InO4V (I41/a), -0.75% axial strain in the [110] direction | PBEsol | energy relative to the unstrained structure 0.199 meV/atom | σ (uniaxial, tension positive) -0.734 GPa
Ga4Mn (Im-3m), +3.6% biaxial (001) strain at constant perpendicular cell length | PBEsol | magnetic moment 0.0 μB/atom
In2GaAlO6 (Cm), +2.25% shear strain between [100] and [010] | PBEsol | average nearest-neighbor distance ⟨dNN⟩ 1.873 Å | minimum distance from O to its nearest neighbors 1.766 Å | maximum first-shell bond length around oxygen 1.870 Å
Ba3CaMg2B3O9F3 (R3) | SevenNet-0 (machine-learned potential) | Voigt–Reuss–Hill shear modulus 24.00 GPa | Hill Young's modulus EH 64.93 GPa | C11 104.4 GPa | C12 68.77 GPa | C13 47.31 GPa | C33 126.6 GPa
AsBInP (R3m) | PBE | density of states within about 0.2 eV of the Fermi energy 0.228 states/eV per atom | ⟨vF⟩ 4.032 10⁵ m/s
B1 CsH | r2SCAN | density 3.417 g/cm3 | average nearest-neighbor distance ⟨dNN⟩ 3.193 Å | lattice parameter a 6.385 Å | average distance from the H site to its 6 nearest neighbors 3.193 Å [observed: density = 3.42 g/cm³ (cubic, 298 K), a = 6.389 Å (rock-salt)]
Al8RbY (C2/m), under biaxial strain of +1% in the (010) plane | optB88-vdW (remark: doubtful) | density of states within about 0.2 eV of the Fermi energy 0.266 states/eV per atom
N2O2Sc2W (P-6m2) | PBEsol | formation energy per atom -1.8 eV atom⁻¹
NiAs-type CuSn (P63/mmc), -1.5% axial strain in the [0001] direction | r2SCAN+SOC | density of states within about 0.2 eV of the Fermi energy 0.315 states/eV per atom | ⟨vF⟩ 11.79 10⁵ m/s | σ (uniaxial, tension positive) -2.134 GPa
HfMnZr (Imma) | PBEsol (remark: doubtful: it includes the strain energy of another functional's geometry) | formation energy per atom 0.0 eV atom⁻¹
BInP6Sc4 (P3m1) | PBEsol | calculated energy gap 0.4 eV
GeSc4Te7 (P-3m1) | rev-vdW-DF2 | density 5.421 g/cm3 | average nearest-neighbor distance ⟨dNN⟩ 2.888 Å | lattice parameter a 4.129 Å | average distance from the Sc site to its 6 nearest neighbors 2.943 Å